r2SCAN+rVV10//rev-vdW-DF2 predicts that Rh(CH3C(O)CHC(CH2)O)(acac)2 adsorbed on Rh(111) precovered with 15.9 Si per nm² (1.57 nm² cell, acac: acetylacetonate) (remark: the same calculation in rev-vdW-DF2 missed its lab check on clean surfaces; the slab's lower magnetic state isn't used) has a formation energy (against Rh(s), CH4(g), H2O(g) and H2(g)) of 15.51 eV.
rev-vdW-DF2 predicts that CH₂N(ads) on TaSi₂(10-12) with Si termination (remark: this method missed its lab check; the surface itself rearranges) has a formation energy (against CH4(g), NH3(g) and H2(g)) of 0.49 eV.
optB88-vdW//rev-vdW-DF2 predicts that Ru(acac)(CO)* on the Ru(0001) surface (acac: acetylacetonate) (remark: the same calculation in rev-vdW-DF2 missed its lab check) has a formation energy (against Ru(s), CH4(g), H2O(g) and H2(g)) of 5.32 eV.
rev-vdW-DF2 gives SiN(CH₃)₂* on Si-terminated IrSi(011) (setting with b < a < c) (remark: this method missed its lab check) a formation energy (against CH4(g), NH3(g), SiH4(g) and H2(g)) of -0.09 eV.
r2SCAN predicts that oxygen vacancy near the a-HfO₂/a-In₂O₃ interface (distance to interface 1 = 1.3 Å, in a-In₂O₃, neighbors 1 × Hf, 3 × In, EF − E_VBM(a-In₂O₃) = 0, μ from the O₂ molecule) (remark: one site in one model; a nearby site is lower; a lower state of another sort isn't counted; a lower structure may be missing; not checked against measurements) has a formation energy (charge +2) of -0.76 eV.
DD-PBE0 gives F_i in a-In-Zn-O (In:Zn = 2:1) (site occupied as fluoride at defect charge -1, F lying 2.13 Å from one In and 2.25 and 2.30 Å from two Zn cations, electron chemical potential at the CBM, ½F₂ reference state) (remark: a learned potential made the glass; not checked against measurements; one site in one model) a formation energy (charge -1) of -3.19 eV.
DD-PBE0 predicts that interstitial O in amorphous Ga-Zn oxide (Ga:Zn = 5:1) (at a site where it rests at charge 0 as a peroxide ion, with O bonded to Ga at 1.87 Å, and O bonded to Ga at 1.87 Å, Ga at 2.11 Å, Fermi level at the conduction band minimum, against ½O2) (remark: a learned potential made the glass; not checked against measurements, and a related check on crystals missed; a single hole may be bound too weakly; one site in one model; includes a lasting rearrangement of the glass) has a formation energy (charge -1) of -0.69 eV.
HISS predicts that an O₂_i molecule in a-In-Ga-Zn-O at an In:Ga:Zn atomic ratio of 1:3:6 (at a void-edge site hosting molecular O₂ (S = 1) at q = 0, neither O coordinated to a metal, EF = EC, O₂ gas reference) (remark: a learned potential made the glass; not checked against measurements, and a related check on crystals missed; without dispersion; one site in one model) has a formation energy (charge 0) of 1.35 eV and a formation energy (charge -1) of -0.17 eV.
HSE06 predicts that H interstitial defect in a low-density amorphous InGaZnO₄ network (5.53 g cm⁻³) (mean over 4 sites with 2 In around the hydroxyl's O, Fermi level at the conduction band minimum, against ½H2) (remark: a learned potential made the glass; not checked against measurements) has a formation energy (charge +1) of -0.58 eV.
HISS gives interstitial H near the interface of Al2O3 on As-terminated In0.5Ga0.5As(001) (0.3 Å into the amorphous Al2O3 from interface 2, the lower As-terminated (001) face of In0.5Ga0.5As against Al2O3, bonded to 1 O at charge +1, bonded to 2 Al at charge -1, Fermi level at the VBM of In0.5Ga0.5As, against H2 molecules) (remark: one site in one model; includes a wider rearrangement of the stack; not checked against measurements) a formation energy (charge +1) of -0.14 eV.
rev-vdW-DF2 gives the C(CH₂CH₃)(O)CHCHCHCH ring adsorbed on Ni(111) (remark: this method missed its lab check) a formation energy (against CH4(g), H2O(g) and H2(g)) of 6.16 eV.
optB88-vdW//rev-vdW-DF2 predicts that CCHCHO adsorbed on Ir(111) (remark: the same calculation in rev-vdW-DF2 missed its lab check) has a formation energy (against CH4(g), H2O(g) and H2(g)) of 3.12 eV.
rev-vdW-DF2 gives SiH2Cl adsorbed on Si-terminated TiSi(210) (axes b < c < a) (remark: this method missed its lab check) a formation energy (against SiH4(g), HCl(g) and H2(g)) of -1.96 eV.
optB88-vdW//rev-vdW-DF2 gives PF on the Al/Co-terminated (110) surface of CoAl (remark: the same calculation in rev-vdW-DF2 missed its lab check) a formation energy (against HF(g), PH3(g) and H2(g)) of -1.94 eV.
RPBE//rev-vdW-DF2 predicts that CNH2 adsorbed on Si/Ti-terminated Ti5Si3(0001) (remark: the same calculation in rev-vdW-DF2 missed its lab check; its magnetic state may differ from rev-vdW-DF2's; the program warned about an electronic state) has a formation energy (against CH4(g), NH3(g) and H2(g)) of 1.10 eV.
HISS predicts that hydrogen interstitial near the heterointerface of an amorphous Al₂O₃ film on amorphous SiO₂ (within amorphous Al₂O₃, 2.5 Å off interface 2, attached to 1 O in charge state q = +1, to 2 Al in charge state q = -1, electron chemical potential at the VBM of a-Al₂O₃, H₂ molecules as reference) (remark: one site in one model; not checked against measurements) has a formation energy (charge 0) of 2.60 eV and a formation energy (charge -1) of 5.26 eV.
HSE06 gives hydrogen interstitial near the heterointerface of an amorphous ZrO₂ film on amorphous SiO₂ (0.8 Å inside a-SiO₂ from interface 1, coordinated by 1 O (q = +1) or 1 Zr (q = -1), EF = EV of a-ZrO₂, H₂ molecule reference) (remark: one site in one model; the H stays a proton, with its electrons on the stack's own atoms; not converged with the cell's size; not checked against measurements) a formation energy (charge 0) of 1.53 eV.
RPBE//rev-vdW-DF2 gives Co(CH2CHCH2)(CO) adsorbed on Co/Si-terminated CoSi2(110) (remark: the same calculation in rev-vdW-DF2 missed its lab check) a formation energy (against Co(s), CH4(g), H2O(g) and H2(g)) of 4.78 eV.
HISS gives a substitutional nitrogen impurity (N_O) in amorphous In-Ga-Zn-O of composition In:Ga:Zn = 5:1:3 (fourfold O site in the pristine host with Zn at 2.06 Å and In at 2.09, 2.12 and 2.46 Å, EF = EC, ½N₂ and ½O₂ as references) (remark: a learned potential made the glass; not checked against measurements, and a related check on crystals missed; a single hole may be bound too weakly; one site in one model) a formation energy (charge 0) of 4.68 eV.
HSE06 gives Cl on O's site in amorphous In-Ga oxide (In:Ga = 2:1) (at an O site originally bonded to In at 2.16 Å, In at 2.17 Å, In at 2.25 Å, In at 2.30 Å, Fermi level at the conduction band minimum, against ½Cl2 and ½O2) (remark: a learned potential made the glass; not checked against measurements; one site in one model; may include the glass's own relaxation) a formation energy (charge +1) of 1.89 eV and a formation energy (charge -1) of 4.33 eV.
r2SCAN+rVV10//rev-vdW-DF2 gives Al(Me-amd)(CH3) adsorbed on Cu(111) (Me-amd: N,N'-dimethylacetamidinate) (remark: the same calculation in rev-vdW-DF2 missed its lab check) a formation energy (against Al(s), CH4(g), NH3(g) and H2(g)) of 3.11 eV.
DD-PBE0 predicts that N on O's site in amorphous In-Ga-Zn oxide (In:Ga:Zn = 2:3:1) (at an O site originally bonded to Ga at 1.86 Å, In at 2.05 Å, Ga at 2.23 Å, Fermi level at the conduction band minimum, against ½N2 and ½O2) (remark: a learned potential made the glass; not checked against measurements, and a related check on crystals missed; a single hole may be bound too weakly; one site in one model; may include the glass's own relaxation) has a formation energy (charge 0) of 4.51 eV.
r2SCAN+rVV10//rev-vdW-DF2 gives Mo(CO)₄(ads) on Mo₃Si(110) with Si termination (remark: the same calculation in rev-vdW-DF2 missed its lab check; some starts fell apart, so it may be short-lived) a formation energy (against Mo(s), CH4(g), H2O(g) and H2(g)) of 6.85 eV.
r2SCAN gives oxygen vacancy near the a-Al₂O₃/a-InGaZnO₄ interface (distance to interface 1 = 2.4 Å, in a-InGaZnO₄, neighbors 2 × Ga, 1 × Zn, EF − E_VBM(a-InGaZnO₄) = 0, μ from the O₂ molecule) (remark: one site in one model; a nearby site is lower; a lower state of another sort isn't counted; not converged with the cell's size; a lower structure may be missing; not checked against measurements) a formation energy (charge +2) of 0.57 eV.